Simulation summary

compound	space group	case	functional	remark	A_iso(⁵⁷Fe) [MHz]	axial component T of the ⁵⁷Fe hyperfine tensor (A∥ = a_iso + 2T) [MHz]
sinoite (disilicon dinitride oxide)	-	substitutional iron impurity at the silicon site, charge +1, spin 3/2, about C1 symmetry, nucleus: Fe with 1 O at 1.74 Å and 3 N at 1.79 to 1.80 Å, part of the defect and with the most spin	DD-PBE0 on HSE06 geometries	transition-metal guests' couplings missed their lab check; the ground state is unsure; the orbital term is left out, and may be large	-14.9	-1.29
wurtzite zinc monoxide	-	substitutional iron impurity at the zinc site, charge +1, spin 5/2, about C3v symmetry, nucleus: Fe with 4 O at 1.89 to 1.90 Å, part of the defect and with the most spin	r2SCAN on HSE06 geometries	transition-metal guests' couplings missed their lab check; the orbital term is left out, and may be large	-14.5	0.03
baddeleyite-type hafnium(IV) oxide	-	substitutional iron impurity at the hafnium site, charge -1, spin 5/2, about C1 symmetry, nucleus: Fe with 6 O at 1.96 to 2.30 Å, part of the defect and with the most spin	PBEsol on HSE06 geometries	transition-metal guests' couplings missed their lab check; the orbital term is left out, and may be large	-16.7	0.08
4H-SiC	P63mc	interstitial Fe, 4H polytype, charge -1, spin 1/2, about C1 symmetry, nucleus: Fe with 4 C at 1.98 to 2.02 Å and 6 Si at 2.19 to 2.27 Å, part of the defect and with the most spin	PBEsol on HSE06 geometries	transition-metal guests' couplings missed their lab check; the orbital term is left out, and may be large	-10.4	11.9
wurtzite GaN	P63mc	Fe on Ga's site next to interstitial H, charge +1, spin 5/2, about C3v symmetry, nucleus: Fe with 4 N at 1.91 to 2.21 Å, 1 H at 2.04 Å and 3 Ga at 2.65 Å, part of the defect and with the most spin	PBEsol on HSE06 geometries	transition-metal guests' couplings missed their lab check; the orbital term is left out, and may be large	-2.50	-0.32
diamond cubic elemental silicon	Fd-3m, No. 227	interstitial iron atom paired with a substitutional germanium atom, charge +1, spin 3/2, about Cs symmetry, nucleus: Fe with 9 Si at 2.41 to 2.79 Å and 1 Ge at 2.83 Å, part of the defect and with the most spin	r2SCAN on HSE06 geometries	transition-metal guests' couplings missed their lab check; the orbital term is left out, and may be large	-9.97	1.74
beta-trisilicon tetranitride	-	interstitial iron atom, charge 0, spin 1, about S6 symmetry, nucleus: Fe with 6 N at 2.47 to 2.48 Å and 6 Si at 2.77 Å, part of the defect and with the most spin	DD-PBE0 on HSE06 geometries	transition-metal guests' couplings missed their lab check; the orbital term is left out, and may be large	-83.5	-1.26
rutile titanium(IV) oxide	-	substitutional iron impurity at the titanium site, charge +1, spin 3/2, about C2v symmetry, nucleus: Fe with 6 O at 1.77 to 2.04 Å, part of the defect and with the most spin	DD-PBE0 on HSE06 geometries	transition-metal guests' couplings missed their lab check; this charge is never the stable one; the ground state is unsure; the orbital term is left out, and may be large	-14.4	-0.85
monoclinic ZrO2	P21/c	Fe on Zr's site, charge +1, spin 5/2, about C1 symmetry, nucleus: Fe with 6 O at 1.80 to 2.22 Å, part of the defect and with the most spin	PBEsol on HSE06 geometries	transition-metal guests' couplings missed their lab check; not a gapped ground state in this method; the orbital term is left out, and may be large	-9.20	2.91
α-aluminum(III) oxide	-	interstitial iron atom, charge -1, spin 1/2, about C1 symmetry, nucleus: Fe with 3 O at 1.86 to 2.08 Å and 3 Al at 2.14 to 2.26 Å, part of the defect and with the most spin	DD-PBE0 on HSE06 geometries	transition-metal guests' couplings missed their lab check; this charge is never the stable one; the orbital term is left out, and may be large	-51.0	-15.2
rutile SnO2	P42/mnm	Fe on Sn's site, charge +1, spin 3/2, about D2h symmetry, nucleus: Fe with 6 O at 1.90 to 1.93 Å, part of the defect and with the most spin	r2SCAN on HSE06 geometries	transition-metal guests' couplings missed their lab check; the ground state is unsure; the orbital term is left out, and may be large	-12.5	0.61
HfZrO4	Pc	Fe on Hf's site, polar orthorhombic phase, Hf and Zr in alternate (001) planes, charge -1, spin 5/2, about C1 symmetry, nucleus: Fe with 6 O at 1.97 to 2.23 Å, part of the defect and with the most spin	r2SCAN on HSE06 geometries	transition-metal guests' couplings missed their lab check; the orbital term is left out, and may be large	-16.5	-0.10
quartz (silicon(IV) oxide)	P3221, No. 154	substitutional iron impurity at the silicon site, charge 0, spin 2, about C2 symmetry, nucleus: Fe with 4 O at 1.74 to 1.76 Å, part of the defect and with the most spin	r2SCAN on HSE06 geometries	transition-metal guests' couplings missed their lab check; the orbital term is left out, and may be large	-12.8	3.14